Calculated properties

When the reaction Mn* + 2 Cl* + 2 SMe2(g) → Mn vacancy + MnCl2(SMe2)2(g) at a top Mn atom (originally bonded to 5 Cl) on MnCl2 (10-14) surface (periodic surface cell, 1.58 nm² in area) is calculated with ωB97M-V//r2SCAN+rVV10 (remark: not checked against measurements), the overall energy of reaction per atom etched is 1.25 eV.

We ran HSE06 on r2SCAN geometries on P-substituted InSb (F-43m, 3.12% P occupancy on the Sb site, 4.5×10²⁰ cm⁻³) (neutral dopant repeated periodically, cell clamped at the dopant-free r2SCAN+rVV10 lattice, SO coupling ignored) (remark: not checked against measurements) and found that its M_rms·V_cell for dopant scattering of electrons (q = 0.83 Å⁻¹, states 0.74 eV from E_c) is 140 eV Å³.